Simulation summary

Task: estimate the r²SCAN+rVV10 result for PbHgIn2Te4 in I222, No. 23.
Answer: E_form -0.29 eV per atom

Task: estimate the r²SCAN result for α-SrCr2O4.
Answer: highest magnetic moment on any atom 2.38 μ_B, saturation magnetic polarisation Js 0.00 T and energy of the lowest non-ferromagnetic order relative to the ferromagnetic state -45 meV per magnetic atom

Task: estimate the r²SCAN result for HfRhAs in Pnma.
Answer: volume per atom 16.2 Å³/atom

Q: What does GGA-PBE give for ScAsO4 in I41/a, No. 88?
A: The volumetric mass density is 4.78 g/cm³, the energy above the convex hull of competing phases is 25 meV atom⁻¹ and the energy of cohesion is 5.46 eV per atom.